DFT results

crystal; space group; method; spin-alignment-induced bandgap narrowing in HSE06 [eV]; HSE06 energy gap of the FM spin configuration [eV]
Sr2MnAlO5; Pnma; HSE06; 1.93; 0.94
MnScO4; I4_1/amd; HSE06; 0.70; 2.11